[r²SCAN-D4//PBE0-D3(BJ)] the gas-phase reaction SiH3(NMe2) → SiH2 + HNMe2 (remark: not checked against measurements; the saddle lies below the separated products): ΔH‡ (298 K), one step = 255.6 kJ mol⁻¹
[LAK on r²SCAN geometries] a-In-Zn-O (cation ratio In:Zn = 2:1), O atom (bonded to 3 In and 1 Zn; 3.77 Å from the defect) at interstitial H (charge +1; as a hydroxyl; nearest metals Zn at 2.7 Å, In at 2.7 Å, In at 2.9 Å, Zn at 3.0 Å and In at 3.2 Å) (remark: such values missed their lab check; a learned potential made the glass): oxygen-17 quadrupolar coupling C_Q = 2.53 MHz